Simulation summary

[r²SCAN] Zr2W3Mn (space group P63/mmc): net spin moment = 0.0 Bohr magnetons per atom
[r²SCAN+U] CuSnO3 (space group Cc): net spin moment = 0.0 Bohr magnetons per atom
[r²SCAN+rVV10] GeIr2O7 (space group P-421m) (remark: the magnetic order is undecided): net spin moment = 0.0 Bohr magnetons per atom
[r²SCAN] NaIn3 (space group C2/m): net spin moment = 0.0 Bohr magnetons per atom
[r²SCAN] ZrFe3Si2 (space group P6/mmm): net spin moment = 0.0 Bohr magnetons per atom
[r²SCAN] Zr2FeSi2 (space group P4/mbm): net spin moment = 0.0 Bohr magnetons per atom
[r²SCAN] Mg3Ta2N4 (space group C2/m): net spin moment = 0.0 Bohr magnetons per atom
[optB86b-vdW] RuS6 (space group P21/c): net spin moment = 0.0 Bohr magnetons per atom
[HSE06+D3] Tl4In2Se5 (space group Pna21): net spin moment = 0.0 Bohr magnetons per atom
[r²SCAN] B5C2 (space group Cc): net spin moment = 0.0 Bohr magnetons per atom
[r²SCAN+rVV10] IrTaO5 (space group P-1): net spin moment = 0.0 Bohr magnetons per atom
[r²SCANh] B2O3 (space group P32): net spin moment = 0.0 Bohr magnetons per atom